Calculated properties

Compound & Space group & Case & Theory & Remark & Result \\
\hline
Ni₃Fe₂LiSb₃ & Imm2 & double counting: fixed, bands: r2scan, kelvin: 600 & r²SCAN+DMFT at 600 K with a fixed double counting, paramagnetic & - & DMFT gap in the paramagnetic phase 0.0 eV; largest long-lived local moment along one axis in paramagnetic DMFT 2.58 μ_B; largest equal-time local moment ⟨m_z²⟩^(1/2) from dynamical mean-field theory (DMFT) 2.80 μ_B \\
Ga₃FeO₆ & R3m & - & r²SCAN+rVV10 & - & formation energy per atom -1.90 eV per atom \\
Lu₃O₄ & P-1 & - & r²SCAN+rVV10 & - & density ρ 9.52 g/cm³; energy relative to the most stable decomposition products 45 meV/atom; energy of cohesion 7.28 eV per atom \\
Ga₂CoO₅ & P-1 & - & r²SCAN+U & - & total magnetic moment per atom 0.00 μB per atom \\
MgTe & I-43m & - & r²SCAN+rVV10 & - & total magnetic moment per atom 0.00 μB per atom \\
NiBeO₂ & P2/m & - & HSE & - & mean atomic volume 8.4 Å³/atom \\
MoRuPdO₆ & C2/c & - & r²SCAN & - & density ρ 5.67 g/cm³; energy relative to the most stable decomposition products 121 meV/atom; energy of cohesion 5.00 eV per atom \\
Pt3AlO2 & P-3m1 & - & r²SCAN & - & density ρ 14.83 g/cm³; energy relative to the most stable decomposition products 38 meV/atom; energy of cohesion 5.82 eV per atom; DOS at the Fermi level 0.68 per eV per atom \\
MoNbZrN₅ & P-1 & no spin & r²SCAN & - & mean atomic volume 13.3 Å³/atom \\
Cu11O8(AsO4)2 & P-1 & - & r²SCAN & - & shear elastic modulus 36 GPa; E 99 GPa \\
GaMn₄V₂Nb & I4/mmm & - & r²SCAN & - & mean atomic volume 13.9 Å³/atom \\
V₃Sn₂S₆ & R-3 & (01-12) face & r²SCAN & - & surface energy 0.39 J/m2 \\
SnCuO₃ & Ibca & - & r²SCANh & - & calculated band gap E_g 2.54 eV \\
FeW & P6₃/mmc & (0001) face & r²SCAN & - & surface energy 2.88 J/m2 \\
ScZnO & P2₁/c & - & r²SCAN & - & calculated band gap E_g 0.00 eV \\
Cu₂PdNi & P4/mmm & double counting: fixed, bands: pbesol, kelvin: 600 & PBEsol+DMFT at 600 K with a fixed double counting, paramagnetic & - & DMFT gap in the paramagnetic phase 0.0 eV; DMFT mass renormalization 1.66; DMFT electronic specific heat coefficient per formula unit 10.4 mJ/(mol K²); largest long-lived local moment along one axis in paramagnetic DMFT 0.35 μ_B; largest equal-time local moment ⟨m_z²⟩^(1/2) from dynamical mean-field theory (DMFT) 0.99 μ_B \\
HfNiBi₂O₆ & R-3m & - & r²SCAN+U+rVV10 & - & calculated minimum vertical gap between the valence and conduction bands 2.14 eV \\
Na₇K₂Sb₃ & I4/mmm & - & HSEsol & - & calculated minimum vertical gap between the valence and conduction bands 1.15 eV; calculated band-gap energy (incl. SOC) 0.96 eV; density ρ 3.07 g/cm³; energy relative to the most stable decomposition products 8 meV/atom \\
Cu7MnFe10O24 & C2/m & - & r²SCAN & - & shear elastic modulus 63 GPa; E 169 GPa \\
Co₅ScSi₂ & P4/mmm & double counting: fixed, bands: pbesol, kelvin: 600 & PBEsol+DMFT at 600 K with a fixed double counting, paramagnetic & - & DMFT gap in the paramagnetic phase 0.0 eV; DMFT mass renormalization 2.58; DMFT electronic specific heat coefficient per formula unit 96.9 mJ/(mol K²); largest long-lived local moment along one axis in paramagnetic DMFT 1.19 μ_B; largest equal-time local moment ⟨m_z²⟩^(1/2) from dynamical mean-field theory (DMFT) 1.69 μ_B \\
MnGaN2 & I-42d & - & r²SCAN & - & mean atomic volume 11.5 Å³/atom \\
Sn₅C & Pm & - & r²SCAN & - & total magnetic moment per atom 0.00 μB per atom \\
AlPt₄Hf & P4/mmm & - & r²SCAN & - & mean atomic volume 15.5 Å³/atom \\
NbYTlO₂ & P-3m1 & - & r²SCAN & the magnetic order is undecided & largest atom-resolved magnetic moment 0.22 μ_B; magnetization 0.06 T; Fermi-level spin polarization magnitude 44 %; E(lowest non-FM order) − E(FM) 0.0 meV per magnetic atom \\
Ru₂O₅ & Pnma & double counting: following, bands: r2scan, kelvin: 600 & r²SCAN+DMFT at 600 K, paramagnetic & - & DMFT gap in the paramagnetic phase 0.0 eV \\
ScLaSiO₅ & C2/c & - & r²SCAN & - & density ρ 4.52 g/cm³; energy of cohesion 6.90 eV per atom \\
Y2Co3Zn14 & R-3m & - & r²SCAN & - & density ρ 7.47 g/cm³; energy relative to the most stable decomposition products 14 meV/atom; energy of cohesion 2.51 eV per atom; DOS at the Fermi level 0.42 per eV per atom \\
Os₈TaC & Cmcm & (110) face & r²SCAN & - & surface energy 3.45 J/m2 \\
Ga₂ZnCuMn₄ & R-3m & - & r²SCAN & - & formation energy per atom -0.14 eV per atom \\
Sn2WO7 & P-1 & - & r²SCAN+rVV10 & - & mean atomic volume 11.8 Å³/atom \\
AlV₂ & I4/mmm & - & r²SCAN & the magnetic order is undecided & total magnetic moment per atom 0.00 μB per atom \\
In₅Cs₃Si₄O₁₄ & P-6m2 & - & r²SCANh & - & mean atomic volume 15.3 Å³/atom \\